Computed values

| formula | space group | method | Coulomb repulsion μ* for phonons of 25 meV |
|---|---|---|---|
| Ti6CN | P-31c | a calculation of the electrons' pair interaction (RPA screening on LDA's bands, with Morel-Anderson retardation) | 0.13 |